DFT results

We ran HSE06 on the gold–carbon complex (Au_Si–C_Si) in diamond cubic Si (space group Fd-3m) (charge -1, spin 1, about C3v symmetry, nucleus: Au with 1 C at 2.26 Å and 3 Si at 2.46 to 2.47 Å, part of the defect and with the most spin) and found that its Voronoi spin population of the atom is 0.379 electrons, its s-orbital spin population in the atom's PAW sphere is -0.006 electrons, its site-projected net spin of p character (PAW sphere) is 0.141 electrons and its integrated d spin density inside the atomic PAW sphere is 0.119 electrons. When the nitrogen interstitial in 3C-SiC (space group F-43m) (3C polytype, charge 0, spin 1/2, about C2v symmetry, nucleus: Si with 4 C at 1.85 to 1.89 Å, 4.41 Å from the atom with the most spin, mean of 4 alike) is calculated with HSE06, the Voronoi spin population of the atom is 0.006 electrons, the s-orbital spin population in the atom's PAW sphere is 0.001 electrons and the site-projected net spin of p character (PAW sphere) is 0.003 electrons.